With r2SCAN+rVV10, we obtain for the reaction [C4H9S]* + Hf(NEtMe)4 → NEtMe* + [C4H9S]Hf(NEtMe)3 (Hf(NEtMe)4 = tetrakis(ethylmethylamido)hafnium) at a full inhibitor layer of butanethiol (bound by BuSH + OH* → C4H9S* + H2O; 3.3 per nm²), less one molecule per cell, on a-HfO2 with an OH site density of 6.7 sites/nm² (1.19 nm² cell) (remark: not checked against measurements; one patch of a glass that a learned potential made) an energy of the adsorbed products relative to the separated reactants of 0.29 eV.